{"formula": "bare GaN(10-10) surface", "case": "C atom (in CH3; bonded to 3 H, and to Ga of the surface; one of 2 alike) of reacted GaMe3 (split into CH3Ga (on Ga and N) and 2 × CH3 (on Ga)), θ = 1.01 nm⁻²", "xc": "r2SCAN on r2SCAN+rVV10 geometries", "remark": "other products may be lower", "Bader charge of C (ground state) [e]": -0.41, "Bader charge of C (with the core hole, counting its charge) [e]": -1.24, "adsorbate's gain of Bader electrons with the core hole (which overstates the charge transfer)": 0.38}
{"formula": "clean (001)-oriented C54 TiSi2 surface", "case": "C atom (bonded to 3 H and C; one of 4 alike) of intact adsorbed Hf(NEtMe)4, θ = 0.64 nm⁻²", "xc": "r2SCAN on r2SCAN+rVV10 geometries", "remark": "the thin slab distorts; the surface is metastable, as it has a lower form", "Bader charge of C (ground state) [e]": 0.04, "range of the initial-state C 1s shifts over the like atoms (highest less lowest) [eV]": 0.24}
{"formula": "hydroxylated α-Al2O3(0001) slab carrying 15.3 bridging OH groups per square nanometer of surface", "case": "C atom (in a molecule with no bond to the surface; bonded to 3 H and N; one of 4 alike) of intact adsorbed Hf(NEtMe)4, θ = 0.73 nm⁻²", "xc": "r2SCAN on r2SCAN+rVV10 geometries", "Bader charge of C (ground state) [e]": 0.34, "Bader charge of C (with the core hole, counting its charge) [e]": -0.76, "adsorbate's gain of Bader electrons with the core hole (which overstates the charge transfer)": 0.07, "range of the initial-state C 1s shifts over the like atoms (highest less lowest) [eV]": 0.23}
{"formula": "AlN(0001) with a 3:4 ratio of adsorbed F to top-layer Al", "case": "C atom (in C3H9Si; bonded to 3 H and Si; one of 3 alike) of reacted SiMe3Cl (split into C3H9Si (on F) and Cl (on Al)), θ = 1.00 nm⁻²", "xc": "r2SCAN on r2SCAN+rVV10 geometries", "remark": "the slab has an unscreened polarization field; other products may be lower", "Bader charge of C (ground state) [e]": -0.86, "Bader charge of C (with the core hole, counting its charge) [e]": -1.44, "adsorbate's gain of Bader electrons with the core hole (which overstates the charge transfer)": 0.08, "range of the initial-state C 1s shifts over the like atoms (highest less lowest) [eV]": 0.29}
{"formula": "bare (-111) surface of monoclinic ZrO2", "case": "C atom (bonded to 2 C and F) of intact adsorbed hexafluorobutadiene, θ = 0.75 nm⁻²", "xc": "r2SCAN on r2SCAN+rVV10 geometries", "remark": "at best metastable, as a reacted form is lower", "Bader charge of C (ground state) [e]": 0.65, "Bader charge of C (with the core hole, counting its charge) [e]": -0.64, "adsorbate's gain of Bader electrons with the core hole (which overstates the charge transfer)": 0.22}
{"formula": "amorphous HfO2 surface at a coverage of 6.7 OH per nm²", "case": "C atom (bonded to 3 H and N; one of 8 alike) of intact adsorbed Mo(NMe2)4, θ = 0.84 nm⁻²", "xc": "r2SCAN on r2SCAN+rVV10 geometries", "remark": "one small patch, and a learned potential made the glass; a lower magnetic state wasn't used; at best metastable, as a reacted form is lower", "Bader charge of C (ground state) [e]": 0.38, "Bader charge of C (with the core hole, counting its charge) [e]": -0.78, "adsorbate's gain of Bader electrons with the core hole (which overstates the charge transfer)": 0.12, "range of the initial-state C 1s shifts over the like atoms (highest less lowest) [eV]": 0.79}
{"formula": "α-cristobalite SiO2(101) with 2.4 OSiMe3 and 2.4 OH per nm²", "case": "C atom (in a molecule with no bond to the surface; bonded to 3 H and O; one of 3 alike) of intact adsorbed Si(nPr)(OMe)3, coverage 0.61 per nm²", "xc": "r2SCAN on r2SCAN+rVV10 geometries", "remark": "one of several forms of this termination", "Bader charge of C (ground state) [e]": 0.51, "Bader charge of C (with the core hole, counting its charge) [e]": -0.61, "adsorbate's gain of Bader electrons with the core hole (which overstates the charge transfer)": 0.08, "range of the initial-state C 1s shifts over the like atoms (highest less lowest) [eV]": 0.49}
{"formula": "bare Cu(111)", "case": "C atom (bonded to 3 H and Si; one of 2 alike) of intact adsorbed SiMe2(OMe)2, coverage 1.14 per nm²", "xc": "r2SCAN on r2SCAN+rVV10 geometries", "Bader charge of C (ground state) [e]": -0.77, "range of the initial-state C 1s shifts over the like atoms (highest less lowest) [eV]": 0.24}